formula, space group, system, theory, remark, result
sulvanite-type Cu3TaS4, P-43m, -, "an optimally tuned hybrid (PBE-based, with a spin-orbit correction)", -, "calculated Eg,dir − Eg,fund (OT hybrid functional) 0.52 eV"
Cu2InAlS4 (copper indium aluminum sulfide), I-4, -, "an optimally tuned hybrid (PBE-based, with a spin-orbit correction)", -, "calculated Eg,dir − Eg,fund (OT hybrid functional) 0.00 eV"
AgCu2AsS4, I-42m, -, "an optimally tuned hybrid (PBE-based, with a spin-orbit correction)", -, "calculated Eg,dir − Eg,fund (OT hybrid functional) 0.00 eV"
BaZn2O3 (barium zinc oxide), Cmc21, -, "an optimally tuned hybrid (PBE-based, with a spin-orbit correction)", -, "calculated Eg,dir − Eg,fund (OT hybrid functional) 0.00 eV"
NdH2Br, R-3m, -, an optimally tuned hybrid (PBE-based), 4f levels left out, "calculated Eg,dir − Eg,fund (OT hybrid functional) 0.19 eV; tuned SR EXX fraction 31.2 %; WF spread Ω for the orbital used to tune the hybrid 2.17 Å²"
sulvanite Cu3VS4, -, -, "an optimally tuned hybrid (PBE-based, with a spin-orbit correction)", -, "calculated Eg,dir − Eg,fund (OT hybrid functional) 0.37 eV"
rhombohedral PrZnPO, -, -, an optimally tuned hybrid (PBE-based), 4f levels left out, "calculated Eg,dir − Eg,fund (OT hybrid functional) 0.00 eV; tuned SR EXX fraction 23.5 %; WF spread Ω for the orbital used to tune the hybrid 3.22 Å²"
anduoite (ruthenium diarsenide), -, permittivity: HSE06, "an optimally tuned hybrid (PBE-based, from HSE06's permittivity, with a spin-orbit correction)", -, "calculated Eg,dir − Eg,fund (OT hybrid functional) 0.45 eV"
wolframite indium orthotantalate, P2/c, -, "an optimally tuned hybrid (PBE-based, with a spin-orbit correction)", -, "calculated Eg,dir − Eg,fund (OT hybrid functional) 0.18 eV"
Rb2Ag2HfSe4 (rubidium silver hafnium selenide), C222, -, "an optimally tuned hybrid (PBE-based, with a spin-orbit correction)", -, "calculated Eg,dir − Eg,fund (OT hybrid functional) 0.49 eV"
Ga2TeS2, I41md, -, "an optimally tuned hybrid (PBE-based, with a spin-orbit correction)", -, "calculated Eg,dir − Eg,fund (OT hybrid functional) 0.09 eV"
monoclinic double perovskite Sr2CaMoO6, -, -, "an optimally tuned hybrid (PBE-based, with a spin-orbit correction)", -, "calculated Eg,dir − Eg,fund (OT hybrid functional) 0.04 eV"
CaSn3S4 (calcium tin sulfide), Cm, -, "an optimally tuned hybrid (PBE-based, with a spin-orbit correction)", -, "calculated Eg,dir − Eg,fund (OT hybrid functional) 0.01 eV"
LuInO3, P63cm, -, "an optimally tuned hybrid (PBE-based, with a spin-orbit correction)", -, "calculated Eg,dir − Eg,fund (OT hybrid functional) 0.17 eV"
Zn3TeSe2, Cc, -, "an optimally tuned hybrid (PBE-based, with a spin-orbit correction)", -, "calculated Eg,dir − Eg,fund (OT hybrid functional) 0.00 eV"
silver metaborate, Cc, -, "an optimally tuned hybrid (PBE-based, with a spin-orbit correction)", -, "calculated Eg,dir − Eg,fund (OT hybrid functional) 0.06 eV"
zinc orthosilicate phase II, -, -, "an optimally tuned hybrid (PBE-based, with a spin-orbit correction)", -, "calculated Eg,dir − Eg,fund (OT hybrid functional) 0.07 eV"
Sr4SnO6 (strontium tin oxide), R-3c, -, "an optimally tuned hybrid (PBE-based, with a spin-orbit correction)", -, "calculated Eg,dir − Eg,fund (OT hybrid functional) 0.03 eV"
CaBeO2, I-42d, -, an optimally tuned hybrid (PBE-based), -, "calculated Eg,dir − Eg,fund (OT hybrid functional) 0.00 eV; tuned SR EXX fraction 31.1 %; WF spread Ω for the orbital used to tune the hybrid 1.08 Å²"
Mg4ZnO5 (magnesium zinc oxide), C2/m, -, "an optimally tuned hybrid (PBE-based, with a spin-orbit correction)", -, "calculated Eg,dir − Eg,fund (OT hybrid functional) 0.32 eV"
SrCd2Cl6 (strontium cadmium chloride), P-31m, -, "an optimally tuned hybrid (PBE-based, with a spin-orbit correction)", -, "calculated Eg,dir − Eg,fund (OT hybrid functional) 0.22 eV"
K2AuP, Cmcm, -, "an optimally tuned hybrid (PBE-based, with a spin-orbit correction)", -, "calculated Eg,dir − Eg,fund (OT hybrid functional) 0.00 eV"
Y2Sc4O9 (yttrium scandium oxide), P-3c1, -, "an optimally tuned hybrid (PBE-based, with a spin-orbit correction)", -, "calculated Eg,dir − Eg,fund (OT hybrid functional) 0.12 eV"
Cs2AgNbSe4 (cesium silver niobium selenide), Fddd, -, "an optimally tuned hybrid (PBE-based, with a spin-orbit correction)", -, "calculated Eg,dir − Eg,fund (OT hybrid functional) 0.13 eV"
BaZnOTe, Cmcm, -, "an optimally tuned hybrid (PBE-based, with a spin-orbit correction)", -, "calculated Eg,dir − Eg,fund (OT hybrid functional) 0.10 eV"
corundum-type indium sesquioxide, -, -, "an optimally tuned hybrid (PBE-based, with a spin-orbit correction)", -, "calculated Eg,dir − Eg,fund (OT hybrid functional) 0.00 eV"
spinel cadmium aluminum oxide, -, -, "an optimally tuned hybrid (PBE-based, with a spin-orbit correction)", -, "calculated Eg,dir − Eg,fund (OT hybrid functional) 0.00 eV"
zircon-type ZrSiO4, -, -, "an optimally tuned hybrid (PBE-based, with a spin-orbit correction)", -, "calculated Eg,dir − Eg,fund (OT hybrid functional) 0.30 eV"
Ba2BiInS5 (barium bismuth indium sulfide), Cmc21, -, "an optimally tuned hybrid (PBE-based, with a spin-orbit correction)", -, "calculated Eg,dir − Eg,fund (OT hybrid functional) 0.42 eV"
copper diphosphide, P21/c, -, "an optimally tuned hybrid (PBE-based, with a spin-orbit correction)", -, "calculated Eg,dir − Eg,fund (OT hybrid functional) 0.04 eV"
Rb2Sn2Te3 (rubidium tin telluride), P21/c, -, "an optimally tuned hybrid (PBE-based, with a spin-orbit correction)", -, "calculated Eg,dir − Eg,fund (OT hybrid functional) 0.33 eV"
sodium lutetium sulfide, R-3m, -, "an optimally tuned hybrid (PBE-based, with a spin-orbit correction)", -, "calculated Eg,dir − Eg,fund (OT hybrid functional) 1.10 eV"